Calculated properties

SiHfCN [P4/mmm, No. 123] / MACE-MPA-0 (machine-learned potential) / wavenumber of the lowest-lying optical phonon at the Brillouin zone centre (negative if imaginary): -376.8 cm⁻¹
WC-type TaAs, (0001)-plane biaxial strain: -3% / DFT-PBE / wavenumber of the lowest-lying optical phonon at the Brillouin zone centre (negative if imaginary): 239.3 cm⁻¹
delafossite CuInO2, +2.25% biaxial (11-20) strain at constant perpendicular cell length / DFT-PBE / wavenumber of the lowest-lying optical phonon at the Brillouin zone centre (negative if imaginary): 114.6 cm⁻¹
AuHgSn8 [C222] / PET-MAD-S 1.6 (machine-learned potential) / wavenumber of the lowest-lying optical phonon at the Brillouin zone centre (negative if imaginary): 26.91 cm⁻¹